Computed values

crystal	system	theory	remark	result
HfO₂ (amorphous, 6.7 surface OH per nm²)	N atom (bonded to 2 C and Hf; accepting an H bond from O) of intact adsorbed Hf(NMe2)4, at a coverage of 0.84/nm²	PBEsol ΔSCF on r2SCAN+rVV10 geometries	not checked against measurements; one small patch, and a learned potential made the glass; at best metastable, as a reacted form is lower; a bond of the surface opens	N 1s binding energy minus that of N bonded to 2 C and one Hf in Hf(NMe2)4 gas -0.31 eV
decomposition of surface-bound Si₂H₆ to surface-bound SiH₃SiH₂ and H on Rh(111) with 6.0 coadsorbed Cl atoms per nm²	surface cell area 1.01 nm²	r2SCAN+rVV10//rev-vdW-DF2	not checked against measurements; it may split as it lands; a bond is so stretched that an adsorbate may be little more than its pieces; an adsorbed state may be short-lived; the slab's lower magnetic state isn't used	reaction energy at infinite separation of the adsorbed species -3.54 eV